Computed values

Within DFT (PBEsol), wurtzite GaN with 8.33% Mg and 8.33% Ge on the cation sublattice (stress-free, one quasi-random Ga40Mg4Ge4N48 cell, single domain) (remark: not checked against measurements) is found to have a piezoelectric constant e$_{33}$ of 0.79 C/m2, a piezoelectric constant e$_{31}$ of -0.43 C/m2, a piezoelectric constant e$_{15}$ of -0.30 C/m2 and a substrate-clamped piezoelectric coefficient (e$_{31}$,f) of -0.64 C/m2.
Within r2SCAN meta-GGA, polar o-Hf$_{0.5}$Zr$_{0.5}$O$_2$ with 6.25% of the cations replaced by Er and 1.56% of the O sites left vacant as compensation ((001) film at 0% biaxial strain, one quasi-random Hf15Zr15Er2O63 cell, single domain, axis 1 the long one and 3 along the polarization as counted from fluorite) (remark: not checked against measurements) is found to have a piezoelectric constant e$_{33}$ of -1.23 C/m2, a piezoelectric constant e$_{31}$ of -1.52 C/m2, a piezoelectric constant e$_{32}$ of -1.53 C/m2, a piezoelectric constant e$_{15}$ of -0.24 C/m2 and a piezoelectric constant e$_{24}$ of 0.65 C/m2.
wurtzite GaN with 12.5% Zn and 4.17% W on the cation sublattice (stress-free, one quasi-random Ga40Zn6W2N48 cell, single domain) was studied in DFT (PBEsol) (remark: not checked against measurements), where its piezoelectric constant e$_{33}$ equals 0.76 C/m2, its piezoelectric constant e$_{31}$ equals -0.41 C/m2, its piezoelectric constant e$_{15}$ equals -0.24 C/m2 and its substrate-clamped piezoelectric coefficient (e$_{31}$,f) equals -0.63 C/m2.
polar orthorhombic (Pca21) HfO$_2$ with Ti on 12.5% of the cation sites ((001) film at -2% biaxial strain, one quasi-random Hf28Ti4O64 cell, single domain, axis 1 the long one and 3 along the polarization as counted from fluorite) was studied in DFT-LDA (remark: not checked against measurements), where its piezoelectric constant e$_{33}$ equals -0.79 C/m2, its piezoelectric constant e$_{31}$ equals -0.92 C/m2, its piezoelectric constant e$_{32}$ equals -1.56 C/m2, its piezoelectric constant e$_{15}$ equals -0.05 C/m2 and its piezoelectric constant e$_{24}$ equals 0.96 C/m2.
wurtzite AlN with 8.33% Ca and 8.33% Sn on the cation sublattice (stress-free, one quasi-random Al40Ca4Sn4N48 cell, single domain) was studied in DFT-LDA (remark: not checked against measurements), where its piezoelectric constant e$_{33}$ equals 1.64 C/m2, its piezoelectric constant e$_{31}$ equals -0.68 C/m2, its piezoelectric constant e$_{15}$ equals -0.43 C/m2 and its substrate-clamped piezoelectric coefficient (e$_{31}$,f) equals -1.29 C/m2.
wurtzite AlN with Fe on 4.17% of the cation sites (stress-free, one quasi-random Al46Fe2N48 cell, single domain) was studied in DFT (PBEsol) (remark: not checked against measurements), where its piezoelectric constant e$_{33}$ equals 1.55 C/m2, its piezoelectric constant e$_{31}$ equals -0.62 C/m2, its piezoelectric constant e$_{15}$ equals -0.32 C/m2 and its substrate-clamped piezoelectric coefficient (e$_{31}$,f) equals -1.11 C/m2.
Within DFT-LDA, substoichiometric polar Pca2_1 Hf$_{0.75}$Zr$_{0.25}$O$_2$ with uncompensated oxygen vacancies occupying 4.69% of the O sublattice (stress-free, one quasi-random Hf24Zr8O61 cell, single domain, axis 1 the long one and 3 along the polarization as counted from fluorite) (remark: not checked against measurements) is found to have a piezoelectric constant e$_{33}$ of -1.88 C/m2, a piezoelectric constant e$_{31}$ of -0.97 C/m2, a piezoelectric constant e$_{32}$ of -1.36 C/m2, a piezoelectric constant e$_{15}$ of -0.11 C/m2 and a piezoelectric constant e$_{24}$ of 0.71 C/m2.
polar o-HfO$_2$ with 6.25% of the cations replaced by Nd and 1.56% of the O sites left vacant as compensation ((001) film at -2% biaxial strain, one quasi-random Hf30Nd2O63 cell, single domain, axis 1 the long one and 3 along the polarization as counted from fluorite) was studied in DFT-LDA (remark: not checked against measurements), where its piezoelectric constant e$_{33}$ equals -1.15 C/m2, its piezoelectric constant e$_{31}$ equals -0.69 C/m2, its piezoelectric constant e$_{32}$ equals -1.52 C/m2, its piezoelectric constant e$_{15}$ equals 0.03 C/m2 and its piezoelectric constant e$_{24}$ equals 0.82 C/m2.
In-substituted wurtzite AlN (25% of all cation sites) with neighboring c-plane cation layers filled one by one (stress-free, Al36In12N48 cell, single domain) was studied in r2SCAN meta-GGA (remark: not checked against measurements), where its piezoelectric constant e$_{33}$ equals 1.12 C/m2, its piezoelectric constant e$_{31}$ equals -0.49 C/m2, its piezoelectric constant e$_{15}$ equals -0.41 C/m2 and its substrate-clamped piezoelectric coefficient (e$_{31}$,f) equals -0.80 C/m2.
polar orthorhombic (Pca21) ZrO2 with Ca on 3.12% of the cation sites and compensating vacancies on 1.56% of the O sites ((001) film at +3% biaxial strain, one quasi-random Zr31CaO63 cell, single domain, axis 1 the long one and 3 along the polarization as counted from fluorite) was studied in r2SCAN+rVV10 (remark: not checked against measurements), where its piezoelectric constant e$_{33}$ equals -2.42 C/m2, its piezoelectric constant e$_{31}$ equals -3.68 C/m2, its piezoelectric constant e$_{32}$ equals -2.51 C/m2, its piezoelectric constant e$_{15}$ equals -0.68 C/m2 and its piezoelectric constant e$_{24}$ equals 0.40 C/m2.
polar orthorhombic (Pca21) ZrO2 with Sc on 6.25% of the cation sites and compensating vacancies on 1.56% of the O sites ((001) film at 0% biaxial strain, one quasi-random Zr30Sc2O63 cell, single domain, axis 1 the long one and 3 along the polarization as counted from fluorite) was studied in DFT (PBEsol) (remark: not checked against measurements), where its piezoelectric constant e$_{33}$ equals -1.36 C/m2, its piezoelectric constant e$_{31}$ equals -1.28 C/m2, its piezoelectric constant e$_{32}$ equals -1.63 C/m2, its piezoelectric constant e$_{15}$ equals -0.21 C/m2 and its piezoelectric constant e$_{24}$ equals 0.75 C/m2.
Within r2SCAN meta-GGA, wurtzite ZnO with Na on 8.33% of the cation sites and Ga on 8.33% of the cation sites (stress-free, one quasi-random Zn40Na4Ga4O48 cell, single domain) (remark: not checked against measurements) is found to have a piezoelectric constant e$_{33}$ of 1.26 C/m2, a piezoelectric constant e$_{31}$ of -0.56 C/m2, a piezoelectric constant e$_{15}$ of -0.46 C/m2 and a substrate-clamped piezoelectric coefficient (e$_{31}$,f) of -1.24 C/m2.
polar orthorhombic (Pca21) Hf0.5Zr0.5O2 with N on 6.25% of the anion sites and compensating vacancies on 3.12% of the O sites (stress-free, one quasi-random Hf16Zr16O58N4 cell, single domain, axis 1 the long one and 3 along the polarization as counted from fluorite) was studied in r2SCAN+rVV10 (remark: not checked against measurements; functionals disagree widely), where its piezoelectric constant e$_{33}$ equals -0.18 C/m2.
polar orthorhombic (Pca21) ZrO2 with Al on 6.25% of the cation sites, compensating vacancies on 1.56% of the O sites and uncompensated vacancies on 1.56% of the O sites (stress-free, one quasi-random Zr30Al2O62 cell, single domain, axis 1 the long one and 3 along the polarization as counted from fluorite) was studied in HSE06 hybrid DFT (remark: not checked against measurements), where its piezoelectric constant e$_{33}$ equals -1.12 C/m2, its piezoelectric constant e$_{31}$ equals -1.56 C/m2, its piezoelectric constant e$_{32}$ equals -1.48 C/m2, its piezoelectric constant e$_{15}$ equals -0.30 C/m2 and its piezoelectric constant e$_{24}$ equals 0.85 C/m2.
polar o-HfO$_2$ co-doped on the cation sublattice with Ba (6.25%) and Mo (6.25%) (stress-free, one quasi-random Hf28Ba2Mo2O64 cell, single domain, axis 1 the long one and 3 along the polarization as counted from fluorite) was studied in r2SCAN meta-GGA (remark: not checked against measurements), where its piezoelectric constant e$_{33}$ equals -2.60 C/m2, its piezoelectric constant e$_{31}$ equals -4.17 C/m2, its piezoelectric constant e$_{32}$ equals -2.10 C/m2, its piezoelectric constant e$_{15}$ equals -0.57 C/m2 and its piezoelectric constant e$_{24}$ equals 0.78 C/m2.
Within DFT (PBEsol), indium-doped wurtzite GaN (16.7% of cation sites) ((0001) film at +3% biaxial strain, one quasi-random Ga40In8N48 cell, single domain) (remark: not checked against measurements) is found to have a piezoelectric constant e$_{33}$ of 1.23 C/m2, a piezoelectric constant e$_{31}$ of -0.19 C/m2, a piezoelectric constant e$_{15}$ of -0.16 C/m2 and a substrate-clamped piezoelectric coefficient (e$_{31}$,f) of -0.54 C/m2.